Calculated properties

Compound & Symmetry & System & Method & Remark & Result \\
\hline
RuWO5 & Amm2 & neutral Ru vacancy, 28-atom supercell & DFT-r2SCAN & - & mean outward shift of the defect site's first shell of neighbours 0.128 Å; largest shift of a host atom 0.178 Å \\
Sc2AsSe & R-3m & - & DFT-PBEsol & - & bulk modulus 90 GPa \\
(001)-oriented Hf3AuGa3 surface & C2/m & film 12.5 angstroms in thickness & DFT-PBEsol & - & surface energy 2.11 J/m2 \\
Ag3SiF7 & Cm & - & DD-RSH-CAM & doubtful & calculated widest gap near the Fermi level 5.621 eV \\
MnTa2F12 & P-1 & sheet, 1 layer & DFT (LDA) & - & ionization potential 7.08 eV \\
(100)-oriented Fe2Pd8Al surface & C2/m & film 6.6 angstroms in thickness & GAM & doubtful: it includes the strain energy of another functional's geometry & surface energy 1.57 J/m2 \\
Li2BaSrSb2 & P-3m1 & - & DFT-HSE06 & - & calculated band gap 1.20 eV \\
MgZn4S4Te & R3m & - & OFR2 & - & electron effective mass 0.17 m_e \\
Be12Pd & I4/mmm & Ni substituting for Pd, 1 in 4 & DFT-HSE06 & - & density of states within about 0.4 eV of the Fermi level 0.126 states/eV per atom \\
Hf3TiBi2P2 & P3m1 & - & HISS+SOC & - & density of states within about 0.4 eV of the Fermi level 0.209 states/eV per atom \\
ZrTi2TaN4 & P2/m & Pb at the Zr position, 1/4 substitution & r2SCAN-L & - & density of states within about 0.4 eV of the Fermi level 0.426 states/eV per atom \\
NaBaHgBi & F-43m & (110) surface, 5.7 Å film & DFT-r2SCAN & - & surface energy 0.37 J/m2 \\
ScNbSi & I4/mmm & neutral Nb vacancy, 30-atom cell, from the pure elements & r2SCAN+rVV10 & doubtful: it includes the strain energy of another functional's geometry & formation energy 2.02 eV \\
Mg3La4 & Cmmm & - & DFT-r2SCAN & - & lattice constant a 6.165 Å; lattice constant b 10.74 Å; lattice constant c 6.777 Å \\
AlNbO4 & P2 & F at the O position (site 4 of 6), 1/24 substitution & DFT-r2SCAN & - & net spin moment of the cell 1 μB \\
(100)-oriented U2Fe2Sn surface & P4/mbm & film 10.8 angstroms in thickness & MACE-MPA-0 (machine-learned potential) & - & surface energy 1.36 J/m2 \\